Cu1 Li4 O4 Tm1 (C2/m)
functional: a learned potential
E(lowest other structure from search) − E(this crystal) after MLIP-only relaxation of both: -37 meV per atom